First-principles data

Zr3Co2In3 [P-62m] was studied in DFT (r2SCAN), where its formation enthalpy equals -0.40 eV per atom. YIn3N4 [Cm] was studied in DFT (r2SCAN), where its bulk modulus equals 131 GPa. Within DFT (r2SCAN), Sr2Ru3Ga [R-3m] is found to have a root-mean-square band velocity at E_F of 5.03 10⁵ m/s, an a-axis plasma frequency of 4.95 eV, a b-axis plasma frequency of 4.95 eV and an unscreened plasma frequency along c of 3.52 eV. Within r²SCAN, with independent particles, hexagonal Laves phase ReBe2 is found to have an Im(ñ) of the film at 193 nm of 1.98, a Re(ñ) of the film at 193 nm of 1.57 and an absorber thickness for OD = 3 at λ = 193 nm of 55 nm. Within Boltzmann equation in r²SCAN+rVV10, ScHBr2 [P63/mmc] is found to have a coherence fraction κ_C/(κ_P + κ_C) at 300 K from r2SCAN BTE calculations of 1.00 %, a κ_L anisotropy (max/min) at 300 K from the r²SCAN phonon BTE of 13.48, a lattice thermal conductivity along the least conductive direction at 300 K (dispersion-corrected r2SCAN) of 1.15 W/(m·K), a r2SCAN+vdW average phonon linewidth-to-frequency ratio at 300 K of 1.6 % and a BTE-calculated mean phonon thermal conductivity κ_ph at 300 K using the r²SCAN functional of 10.70 W/(m·K). Within DFT (r2SCAN), TaAl [Cmmm] is found to have a bulk modulus of 167 GPa. Within Meep, on r²SCAN with the gap of G0W0 from r²SCAN, Y3RhO6 [R-3] (gap: G0W0, wavelength: 193, period: 100, width: 30, height: 150) is found to have an extinction ratio of the wire grid at 193 nm of 40.9 dB and an optical transmission through the wire-grid polarizer (WGP) at 193 nm of 18 %. Within DFT (r2SCAN), BaLa4Cu4FeO13 [P4/m] is found to have a bulk modulus of 146 GPa.